Simulation summary

| Compound | Symmetry | Case | Theory | Remark | Result |
|---|---|---|---|---|---|
| wurtzite ZnO | - | substitutional Te on the O site, energetically preferred configuration in each charge state | DD-r2SCAN | not checked against measurements | trace of the relaxation volume tensor for q = +1, E<sub>F</sub> at the VBM 22.0 Å³; relaxation volume ΔV<sub>rel</sub> of the +1 charge state, Fermi energy at the conduction band edge 24.5 Å³; rate of change of the formation energy with equibiaxial tensile strain in (001), charge +1, Fermi level at the top of the valence band -295 meV/%; strain sensitivity of the charged-state formation energy at the VBM, q = +1, uniaxial tensile stress along [100], signed per unit tensile strain -81 meV/% |
| Nb | Im-3m | Rh on Nb's site | r2SCAN meta-GGA | the same calculation in PBEsol missed its lab check | defect relaxation volume -5.6 Å³; strain derivative of the formation energy under tensile biaxial strain in the (110) plane 29 meV/%; formation energy change per unit tensile strain under [100] uniaxial stress 19 meV/% |
| α-Al2O3 | R-3c | Hf on Al's site next to interstitial H, in its lowest form at each charge | r2SCAN meta-GGA | not checked against measurements | relaxation volume in charge state 0 12.7 Å³; rate of change of formation energy with (001) in-plane biaxial tensile strain at charge 0 -432 meV/%; ∂E<sub>form</sub>/∂ε for [100] uniaxial loading with free lateral relaxation, tensile strain positive, charge 0 -152 meV/% |
| diamond cubic Si | Fd-3m | Se on Si's site next to interstitial Ni, in its lowest form at each charge | HSE06 hybrid DFT | - | relaxation volume in charge state 0 7.0 Å³; minimum dE_f/dε over defect orientations for biaxial tensile strain in the (001) plane, charge state 0 -82 meV/%; max. slope of formation energy vs. (001) biaxial tensile strain across orientational variants of the defect, charge 0 3 meV/%; dE_f/dε for uniaxial stress ∥ [110] (ε > 0 in tension, q = 0, min. over orientations) -45 meV/%; strain derivative of the defect formation energy for uniaxial stress along [110] (tensile strain positive), charge state 0, maximum over defect orientations 5 meV/% |
| Si<sub>2</sub>N<sub>2</sub>O | Cmc2<sub>1</sub>, No. 36 | Cl interstitial, in the lowest-lying minimum on its diffusion path | r2SCAN meta-GGA | not checked against measurements | trace of the relaxation volume tensor for q = +1, E<sub>F</sub> at the VBM 6.4 Å³; relaxation volume ΔV<sub>rel</sub> of the +1 charge state, Fermi energy at the conduction band edge 17.1 Å³ |
| sphalerite-type CdTe | - | Cd vacancy, energetically preferred configuration in each charge state | r2SCAN meta-GGA | not checked against measurements | trace of the relaxation volume tensor for q = -2, E<sub>F</sub> at the VBM -30.9 Å³; relaxation volume ΔV<sub>rel</sub> of the -2 charge state, Fermi energy at the conduction band edge -56.5 Å³; rate of change of the formation energy with equibiaxial tensile strain in (001), charge -2, Fermi level at the top of the valence band 51 meV/%; strain sensitivity of the charged-state formation energy at the VBM, q = -2, uniaxial tensile stress along [110], signed per unit tensile strain 26 meV/% |
| molybdenum phosphide (MoP) | P-6m2, No. 187 | O interstitial, energetically preferred site, O with 3 Mo and 6 P neighbors | r2SCAN meta-GGA | rough, from a coarse k-mesh | defect relaxation volume 8.9 Å³ |
| monoclinic HfO2 | P21/c | Si on Hf's site next to W on Hf's site, in its lowest form at each charge | DD-r2SCAN | not checked against measurements | trace of the relaxation volume tensor for q = +2, E<sub>F</sub> at the VBM -7.9 Å³; relaxation volume ΔV<sub>rel</sub> of the +2 charge state, Fermi energy at the conduction band edge -5.4 Å³; rate of change of the formation energy with equibiaxial tensile strain in (001), charge +2, Fermi level at the top of the valence band 210 meV/%; strain sensitivity of the charged-state formation energy at the VBM, q = +2, uniaxial tensile stress along [100], signed per unit tensile strain 89 meV/% |
| α-quartz GeO<sub>2</sub> | - | substitutional Al on the Ge site complexed with substitutional Y on the Ge site, energetically preferred configuration in each charge state | HSEsol | not checked against measurements | relaxation volume in charge state 0 15.5 Å³; rate of change of formation energy with (001) in-plane biaxial tensile strain at charge 0 -117 meV/%; dE_f/dε for uniaxial stress ∥ [100] (ε > 0 in tension, q = 0, min. over orientations) -103 meV/%; strain derivative of the defect formation energy for uniaxial stress along [100] (tensile strain positive), charge state 0, maximum over defect orientations 20 meV/% |
| Ge-I | - | substitutional S complexed with substitutional Sn, energetically preferred configuration in each charge state | r2SCAN meta-GGA | - | trace of the relaxation volume tensor for q = +2, E<sub>F</sub> at the VBM 15.0 Å³; relaxation volume ΔV<sub>rel</sub> of the +2 charge state, Fermi energy at the conduction band edge 29.9 Å³; rate of change of the formation energy with equibiaxial tensile strain in (001), charge +2, Fermi level at the top of the valence band -88 meV/%; strain sensitivity of the defect formation energy under [110] uniaxial tensile stress, signed minimum over orientations (q = +2, Fermi level at VBM) -47 meV/%; strain coefficient of the formation energy (tension positive) for uniaxial loading along [110] with free lateral relaxation, most positive over orientations, charge +2, Fermi level at E<sub>V</sub> -39 meV/% |
| zincblende InP | F-43m, No. 216 | S interstitial, in the lowest-lying minimum on its diffusion path | r2SCAN meta-GGA | this method missed its lab check | relaxation volume in charge state 0 22.3 Å³ |
| 4H-SiC | - | substitutional Ga on the Si site complexed with an O interstitial, energetically preferred configuration in each charge state | r2SCAN meta-GGA | the pair may not be bound; not checked against measurements | trace of the relaxation volume tensor for q = -1, E<sub>F</sub> at the VBM 14.7 Å³; relaxation volume ΔV<sub>rel</sub> of the -1 charge state, Fermi energy at the conduction band edge 14.3 Å³; rate of change of the formation energy with equibiaxial tensile strain in (001), charge -1, Fermi level at the top of the valence band -449 meV/%; strain sensitivity of the defect formation energy under [100] uniaxial tensile stress, signed minimum over orientations (q = -1, Fermi level at VBM) -246 meV/%; strain coefficient of the formation energy (tension positive) for uniaxial loading along [100] with free lateral relaxation, most positive over orientations, charge -1, Fermi level at E<sub>V</sub> -47 meV/% |
| cubic GaAs | - | substitutional Cu on the Ga site complexed with a Ga antisite on the As site, energetically preferred configuration in each charge state | HSE06 hybrid DFT | - | trace of the relaxation volume tensor for q = -1, E<sub>F</sub> at the VBM -0.1 Å³; relaxation volume ΔV<sub>rel</sub> of the -1 charge state, Fermi energy at the conduction band edge -18.9 Å³; (dE_f/dε_∥)_min over orientations, (001) biaxial strain, tension positive, q = -1, E<sub>F</sub> = E<sub>VBM</sub> -23 meV/%; (dE_f/dε_∥)_max over orientations, (001) biaxial strain, tension positive, q = -1, E<sub>F</sub> = E<sub>VBM</sub> 13 meV/%; strain sensitivity of the defect formation energy under [110] uniaxial tensile stress, signed minimum over orientations (q = -1, Fermi level at VBM) -69 meV/%; strain coefficient of the formation energy (tension positive) for uniaxial loading along [110] with free lateral relaxation, most positive over orientations, charge -1, Fermi level at E<sub>V</sub> 46 meV/% |
| wurtzite AlN | - | substitutional B on the Al site complexed with substitutional Zr on the Al site, energetically preferred configuration in each charge state | r2SCAN meta-GGA | not checked against measurements | trace of the relaxation volume tensor for q = -1, E<sub>F</sub> at the VBM 4.9 Å³; relaxation volume ΔV<sub>rel</sub> of the -1 charge state, Fermi energy at the conduction band edge -1.9 Å³; rate of change of the formation energy with equibiaxial tensile strain in (001), charge -1, Fermi level at the top of the valence band -270 meV/%; strain sensitivity of the defect formation energy under [100] uniaxial tensile stress, signed minimum over orientations (q = -1, Fermi level at VBM) -141 meV/%; strain coefficient of the formation energy (tension positive) for uniaxial loading along [100] with free lateral relaxation, most positive over orientations, charge -1, Fermi level at E<sub>V</sub> -6 meV/% |
| bixbyite In<sub>2</sub>O<sub>3</sub> | - | substitutional Ga on the In site complexed with a F interstitial, energetically preferred configuration in each charge state | r2SCAN meta-GGA | not checked against measurements | trace of the relaxation volume tensor for q = -1, E<sub>F</sub> at the VBM -2.1 Å³; relaxation volume ΔV<sub>rel</sub> of the -1 charge state, Fermi energy at the conduction band edge -7.5 Å³; (dE_f/dε_∥)_min over orientations, (001) biaxial strain, tension positive, q = -1, E<sub>F</sub> = E<sub>VBM</sub> 17 meV/%; (dE_f/dε_∥)_max over orientations, (001) biaxial strain, tension positive, q = -1, E<sub>F</sub> = E<sub>VBM</sub> 29 meV/%; strain sensitivity of the defect formation energy under [110] uniaxial tensile stress, signed minimum over orientations (q = -1, Fermi level at VBM) -27 meV/%; strain coefficient of the formation energy (tension positive) for uniaxial loading along [110] with free lateral relaxation, most positive over orientations, charge -1, Fermi level at E<sub>V</sub> 38 meV/% |
| beta-Si<sub>3</sub>N<sub>4</sub> | - | substitutional Ge on the Si site complexed with the N vacancy, energetically preferred configuration in each charge state | r2SCAN meta-GGA | not checked against measurements | trace of the relaxation volume tensor for q = +1, E<sub>F</sub> at the VBM 2.0 Å³; relaxation volume ΔV<sub>rel</sub> of the +1 charge state, Fermi energy at the conduction band edge 4.3 Å³; rate of change of the formation energy with equibiaxial tensile strain in (001), charge +1, Fermi level at the top of the valence band -191 meV/%; strain sensitivity of the defect formation energy under [100] uniaxial tensile stress, signed minimum over orientations (q = +1, Fermi level at VBM) -123 meV/%; strain coefficient of the formation energy (tension positive) for uniaxial loading along [100] with free lateral relaxation, most positive over orientations, charge +1, Fermi level at E<sub>V</sub> 42 meV/% |
| HfSiO<sub>4</sub> | I4<sub>1</sub>/amd, No. 141 | Si antisite on the Hf site complexed with a H interstitial, energetically preferred configuration in each charge state | r2SCAN meta-GGA | not checked against measurements | trace of the relaxation volume tensor for q = -1, E<sub>F</sub> at the VBM 9.0 Å³; relaxation volume ΔV<sub>rel</sub> of the -1 charge state, Fermi energy at the conduction band edge 5.0 Å³; rate of change of the formation energy with equibiaxial tensile strain in (001), charge -1, Fermi level at the top of the valence band -188 meV/%; strain sensitivity of the defect formation energy under [100] uniaxial tensile stress, signed minimum over orientations (q = -1, Fermi level at VBM) -116 meV/%; strain coefficient of the formation energy (tension positive) for uniaxial loading along [100] with free lateral relaxation, most positive over orientations, charge -1, Fermi level at E<sub>V</sub> -62 meV/% |
| Ag | Fm-3m, No. 225 | Sn-vacancy complex, in the lowest-lying minimum on its diffusion path | r2SCAN meta-GGA | a rival form or path lies close; the same calculation in PBEsol missed its lab check | defect relaxation volume 0.2 Å³ |
| wurtzite GaN | P6<sub>3</sub>mc, No. 186 | substitutional Ge on the Ga site complexed with substitutional Li on the Ga site, energetically preferred configuration in each charge state | HSE06 hybrid DFT | not checked against measurements | trace of the relaxation volume tensor for q = -1, E<sub>F</sub> at the VBM -0.5 Å³; relaxation volume ΔV<sub>rel</sub> of the -1 charge state, Fermi energy at the conduction band edge -6.6 Å³; rate of change of the formation energy with equibiaxial tensile strain in (001), charge -1, Fermi level at the top of the valence band 26 meV/%; strain sensitivity of the defect formation energy under [100] uniaxial tensile stress, signed minimum over orientations (q = -1, Fermi level at VBM) 7 meV/%; strain coefficient of the formation energy (tension positive) for uniaxial loading along [100] with free lateral relaxation, most positive over orientations, charge -1, Fermi level at E<sub>V</sub> 9 meV/% |
| MgO | Fm-3m | Ga on Mg's site next to Li on Mg's site, in its lowest form at each charge | DD-r2SCAN | not checked against measurements | relaxation volume in charge state 0 -2.1 Å³; minimum dE_f/dε over defect orientations for biaxial tensile strain in the (001) plane, charge state 0 31 meV/%; max. slope of formation energy vs. (001) biaxial tensile strain across orientational variants of the defect, charge 0 39 meV/%; dE_f/dε for uniaxial stress ∥ [110] (ε > 0 in tension, q = 0, min. over orientations) 15 meV/%; strain derivative of the defect formation energy for uniaxial stress along [110] (tensile strain positive), charge state 0, maximum over defect orientations 22 meV/% |
| alpha-quartz SiO<sub>2</sub> | P3<sub>2</sub>21, No. 154 | substitutional Sn on the Si site complexed with a Cu interstitial, energetically preferred configuration in each charge state | DD-r2SCAN | not checked against measurements | trace of the relaxation volume tensor for q = +2, E<sub>F</sub> at the VBM 12.7 Å³; relaxation volume ΔV<sub>rel</sub> of the +2 charge state, Fermi energy at the conduction band edge 54.1 Å³ |
| intermetallic Ni<sub>2</sub>Al<sub>3</sub> | P-3m1, No. 164 | one extra Si atom, on an Al site, having kicked out the Al atom | r2SCAN meta-GGA | - | Ω<sub>rel</sub> (supercell size: 180 sites) 4.6 Å³; nearest defect atom–Ni distance 2.30 Å; QTAIM charge of the Si defect atom 0.00 e |
| Ti<sub>2</sub>CN | I4<sub>1</sub>/amd, No. 141 | B interstitial, most stable interstitial position, B neighbours: 1 N, 2 C, 1 Ti | r2SCAN meta-GGA | rough, from a coarse k-mesh | defect relaxation volume 8.5 Å³ |
| B1 ZrN | - | substitutional Pd on the Zr site complexed with the Zr vacancy, in the lowest-lying minimum on its diffusion path | r2SCAN meta-GGA | a rival form or path lies close; not checked against measurements | defect relaxation volume 0.7 Å³ |